Computed values

formula & symmetry & functional & result \\
\hline
Li3Ni2Cu3 & P-62m & PET-OMat & rise of pressure for each kelvin at fixed volume and 300 K by a learned potential 3.99 MPa/K \\
tetragonal KCd$_2$AlO$_4$ & I$\bar{4}$2m & r²SCAN & net moment 0.0 μB/atom \\